DFT results

Within r2SCAN meta-GGA, OsMoKO$_{6}$ (space group P$\bar{3}$1c, no. 163) is found to have a largest spin moment on one atom of 2.062 μB and an energy relative to the P312 order of -0.018 meV/atom.
Within rev-vdW-DF2, Mn$_{2}$Cl$_{2}$BrI (space group Cm, no. 8) (ferromagnetic alignment) is found to have a largest spin moment on one atom of 4.430 μB.
Within M08-HX, CrCuSr$_{2}$O$_{3}$S (space group Pmmn, no. 59) (collinear uudd ordering) is found to have a largest spin moment on one atom of 2.871 μB.
CoBa$_{2}$B$_{2}$O$_{6}$ (space group R$\bar{3}$m, no. 166) (ε$_{biax}$ = +3.6% in the (0001) plane, all other strains zero) was studied in HSEsol, where its largest spin moment on one atom equals 2.749 μB.
HoSCl (space group Pmmn, no. 59) (under an applied pressure of 8 GPa) was studied in SOGGA (remark: doubtful: the cells may be in different spin or electronic states, so their differences needn't come from the stated change), where its largest spin moment on one atom equals 3.755 μB.
Fe$_{2}$As$_{2}$O$_{7}$ (space group P2$_{1}$/c, no. 14) was studied in HSE06 hybrid DFT, where its largest spin moment on one atom equals 3.571 μB.
CoZnSe$_{2}$ (space group P$\bar{4}$m2, no. 115) was studied in DFT-LDA, where its largest spin moment on one atom equals 1.095 μB.
Within SCAN+rVV10, TlNiAlF6 (space group P312) is found to have a largest spin moment on one atom of 1.761 μB.
Within HSEsol, infinite-layer NiYO$_{2}$ (remark: doubtful) is found to have a largest spin moment on one atom of 0.912 μB.
Fe$_{2}$LaSrO$_{5}$ (space group P4/mmm, no. 123) was studied in HISS, where its largest spin moment on one atom equals 4.008 μB.
Within r2SCAN meta-GGA, weberite-type CrNiNa$_{2}$F$_{7}$ (ε$_{biax}$ = -1.5% in the (001) plane, all other strains zero) is found to have a largest spin moment on one atom of 2.878 μB, an energy relative to the unstrained cell of 3.951 meV/atom and a mean in-plane stress, positive in tension of -2.869 GPa.
Within HSE06 hybrid DFT, Y3Fe5O12 (space group Ia-3d) (remark: doubtful: the run may have ended in a false, metastable or unconverged electronic or spin state) is found to have a largest spin moment on one atom of 4.077 μB. Experimentally, it has an ordered moment of 3.75 μB (garnet, for Fe, octahedral (a) site, polarized neutron diffraction).
Na3PuO4 (space group Fmmm) (+2.4% biaxial strain in the (001) plane) was studied in HSE06 hybrid DFT, where its largest spin moment on one atom equals 3.478 μB.
NiK$_{3}$O$_{2}$ (space group P4$_{2}$/mnm, no. 136) (ε$_{biax}$ = -3% in the (110) plane, all other strains zero) was studied in HSE06 hybrid DFT, where its largest spin moment on one atom equals 0.926 μB.
Na$_{2}$IrF$_{6}$ (sodium hexafluoroiridate(IV)) (space group P$\bar{3}$1m, no. 162) (under an applied pressure of 7.5 GPa) was studied in HISS, where its largest spin moment on one atom equals 0.647 μB.
Al$_{2}$Ir$_{3}$Mn (space group P$\bar{3}$m1, no. 164) (ferromagnetic alignment) was studied in DFT (PBEsol), where its largest spin moment on one atom equals 3.368 μB, its density of states within about 0.4 eV of the Fermi level equals 0.348 states/eV per atom and its spin polarisation near the Fermi level equals 75.85 %.
Within r2SCAN meta-GGA, graţianite (Bi$_{2}$MnS$_{4}$) (opposite spins on successive (001) layers) is found to have a largest spin moment on one atom of 4.417 μB and an energy relative to the ferromagnetic start of -1.81 meV per Mn atom.
NiPdF$_{6}$ (space group R$\bar{3}$, no. 148) (collinear uudd ordering) was studied in AM05, where its largest spin moment on one atom equals 1.495 μB and its energy relative to the parallel start equals 13.10 meV per Ni atom.
Within v2-sregTM, MnMo7 (space group P4/mmm) (+1.6% biaxial strain in the (100) plane) (remark: doubtful: the run may have ended in a false, metastable or unconverged electronic or spin state) is found to have a largest spin moment on one atom of 2.419 μB.
SrSn2NiF8 (space group P2/m) was studied in r2SCAN meta-GGA, where its largest spin moment on one atom equals 1.750 μB.
Within DFT (PBEsol), ReAg$_{3}$Sc$_{3}$Se$_{8}$ (space group R$\bar{3}$m, no. 166) is found to have a largest spin moment on one atom of 1.678 μB.
Within WC, K$_{2}$MoOCl$_{5}$ (potassium oxopentachloromolybdate(V)) (space group I4mm, no. 107) is found to have a largest spin moment on one atom of 0.822 μB.
Within HSE12, Mn$_{2}$S$_{3}$ (manganese(III) sulfide) (space group R$\bar{3}$c, no. 167) (under an applied pressure of 6 GPa) is found to have a largest spin moment on one atom of 3.482 μB.
Mn$_{2}$PbCl$_{6}$ (space group P$\bar{3}$1m, no. 162) (uniaxially strained by -2% along [0001]) was studied in HSE06 hybrid DFT, where its largest spin moment on one atom equals 4.556 μB.
Within LDA+U, C20H14MnS10 (space group P-1) is found to have a largest spin moment on one atom of 4.367 μB.
Within r2SCAN meta-GGA, PbVO3 (space group P21/m) (spins alternating (010) planes) is found to have a largest spin moment on one atom of 0.763 μB and an energy relative to the ferromagnetic start of 17.59 meV per V atom.
GdBaO$_{6}$I (space group P312, no. 149) was studied in DFT (PBEsol), where its largest spin moment on one atom equals 6.766 μB.
Within LAK, IrTl2SbO8 (space group Cmmm) is found to have a largest spin moment on one atom of 1.228 μB.
Within r2SCAN meta-GGA, VHfO$_{4}$ (space group C2/m, no. 12) ((001) plane strained biaxially by +0.8%) is found to have a largest spin moment on one atom of 1.013 μB, an energy relative to the unstrained cell of 1.437 meV/atom and a mean in-plane stress, positive in tension of 2.522 GPa.
perovskite KNiF3 (space group Pm-3m) was studied in TPSS, where its largest spin moment on one atom equals 1.606 μB. Experimentally, KNiF3 (Pm-3m) has an ordered moment of 2.2 μB (cubic, for Ni, 4.2 K).
Within r2SCAN meta-GGA, AuRuF$_{6}$ (space group P$\bar{3}$1c, no. 163) is found to have a largest spin moment on one atom of 1.708 μB.
Cs2RbMnO4 (space group Imm2) (spins parallel) was studied in HSE06 hybrid DFT (remark: doubtful: the run may have ended in a false, metastable or unconverged electronic or spin state), where its largest spin moment on one atom equals 1.779 μB.